Simulation summary

InGaScAlO6 (space group Cm) | mBJ | electron effective mass m*: 0.45 mₑ
NiAl5 (space group P2/m) | r²SCAN+rVV10 | average DOS within approximately ±0.2 eV of the Fermi level: 0.354 states/eV per atom